Formula & Space group & System & Theory & Result \\
\hline
Al$_2$Si$_2$S$_3$O$_3$ & P1, triclinic & - & HSE06 & ⟨d$_{NN}$⟩ for S 2.147 Å \\
CoNiCuAl$_3$ & P3m1, trigonal & +1.6% biaxial strain parallel to (11$\bar{2}$0), zero out-of-plane strain & r2SCAN & density of states within about 0.2 eV of the Fermi energy 0.401 states/eV per atom; Drude plasma energy ħω_p averaged over directions 4.833 eV; ⟨ρλ⟩ (orientational average) 12.69 10⁻¹⁶ Ω m²; strain-induced change in total energy 7.418 meV per atom; average of the two in-plane principal stresses (tension taken as positive) 5.924 GPa \\
ordered Mg$_{0.25}$Cd$_{0.75}$S & P$\bar{4}$3m, cubic & - & WC & average volume per atom 24.4 Å^3/atom \\
elemental fluorine & P6$_3$/m, hexagonal & - & evGW@r²SCAN & calculated band-gap energy 14.21 eV \\